DFT results

methanol adsorbed on clean Ir(111), adsorbed without dissociation, 0.98/nm² | r²SCAN+rVV10 | shortest bond from adsorbate O to surface Ir 2.23 Å | largest change in C-O bond length on adsorption 0.024 Å | largest change in O-H bond length on adsorption 0.009 Å | largest change in C-H bond length on adsorption -0.005 Å